First-principles data

Compound & Symmetry & Method & net magnetic moment μ [μ_B/atom] \\
\hline
GeSiSb2As2 & P3m1 & DFT (r2SCAN) & 0.0 \\